First-principles data

Si (space group Fd-3m), Ge on Si's site at the 30° Shockley partial, Burgers vector 1/6⟨112⟩, line along ⟨110⟩, glide plane (111), core structure: glide set, with its core atoms paired along the line, one defect per 15.4 Å of line by HSE06 on r²SCAN geometries (remark: not checked against measurements) -> most stable charge state (at the core, Fermi level at mid-gap) 0.00 e, most stable charge state (in the bulk, Fermi level at mid-gap) 0.00 e